First-principles data

When brittle cleavage on a (111) plane containing an interstitial nickel layer in Si (Fd-3m) (Γ_Ni = 1.95 nm⁻² (1 per 4 primitive 2D cells), cell charge q = 0, cleaved between atomic planes spaced by 2.36 Å) is calculated with r²SCAN (remark: not checked against measurements; may depend on the slab's thickness; less certain, as the guest may lift the face's reconstruction), the change in relaxed work of separation per Ni atom (bulk-to-surface segregation energy, negative if embrittling) is -1.17 eV, the relative shift of the relaxed separation work from the pure-crystal value is -12.1 % and the Griffith work of fracture after relaxation (both fracture surfaces together) is 2.66 J/m².